First-principles data

CrRhGe (P-62m)
functional: r²SCAN
shear modulus μ: 71 GPa
tensile modulus: 186 GPa

ThNi2In (Pmma)
functional: r²SCAN
shear modulus μ: 42 GPa
tensile modulus: 111 GPa